Crystal & Symmetry & Case & Functional & Remark & Energy change of the overall reaction per etched atom [eV] \\
\hline
TiO$_2$ in its bulk form & I41/amd & etch reaction TiO2(s) + 4 Htfac(g) → Ti(tfac)4(g) + 2 H2O(g) (tfac = trifluoroacetylacetonate) & RPBE//r2SCAN+rVV10 & only r2SCAN+rVV10 has a lab check's verdict & 1.15 \\
fluorinated m-ZrO$_2$($\bar{1}$11), F areal density 18.0 × 10¹⁴ cm⁻² & - & reaction Zr* + 4 F* + 3 NH3(g) → Zr vacancy + ZrF(NH2)3(g) + 3 HF(g) at a top Zr atom (originally bonded to 6 F; already out on the surface, 6.4 Å from its lattice site), rebuilt surface geometry, in-plane cell area 1.33 nm² & rev-vdW-DF2//r2SCAN+rVV10 & r2SCAN+rVV10 missed its lab check on which materials etch; the surface has many rebuilt forms, and lower ones may exist; the surface is metastable, as it has a lower form & 5.76 \\
ZnF$_2$ in its bulk form & P42/mnm & etch reaction ZnF2(s) + en(g) → ZnF2(en)(g) (en = ethylenediamine) & ωB97M-V//r2SCAN+rVV10 & only r2SCAN+rVV10 has a lab check's verdict & 1.09 \\
clean NiO(100) & - & reaction Ni* + 2 HCl(g) + 2 CO(g) → Ni vacancy holding 2 H + NiCl2(CO)2(g) at a top Ni atom (originally bonded to 5 O), 1.38 nm² surface cell & RPBE//r2SCAN+rVV10 & not checked against measurements & -1.74 \\
amorphous HfF$_4$ model & - & reaction Hf* + 4 F* + 3 H(Me2amd)(g) → Hf vacancy + HfF(Me2amd)3(g) + 3 HF(g) (Me2amd = N,N'-dimethylacetamidinate) at a top Hf atom (originally bonded to 6 F), 1.39 nm² surface cell & HSE06-D3(BJ)//r2SCAN+rVV10 & r2SCAN+rVV10 missed its lab check on which materials etch; one site of one small amorphous model & 3.85 \\
bulk NiCl2 & R-3m & etch reaction NiCl2(s) + 2 CH3COOH(g) → Ni(CH3COO)2(g) + 2 HCl(g) & ωB97M-V//r2SCAN+rVV10 & only r2SCAN+rVV10 has a lab check's verdict; a structure isn't fully relaxed; another spin state is close in energy & 2.89 \\
β-PbF$_2$ (111) surface & - & reaction Pb* + 2 F* + 2 Hacac(g) → Pb vacancy + Pb(acac)2(g) + 2 HF(g) at a top Pb atom (originally bonded to 7 F), 1.35 nm² surface cell & RPBE//r2SCAN+rVV10 & r2SCAN+rVV10 missed its lab check on which materials etch; may include a rearrangement of the surface; the vacancy's form may be peculiar to r2SCAN+rVV10 & 3.23 \\
β-ZrF4(100) with one added ZrF4 unit & - & reaction Zr* + 4 F* + 4 HCOOH(g) → Zr(HCOO)4(g) + 4 HF(g) at the added Zr atom (originally bonded to 6 F), 1.54 nm² cell & rev-vdW-DF2//r2SCAN+rVV10 & r2SCAN+rVV10 missed its lab check on which materials etch & 2.38 \\